DFT results

compound	symmetry	functional	theoretical bandgap energy [eV]
AcHO	F-43m	HSE06	4.9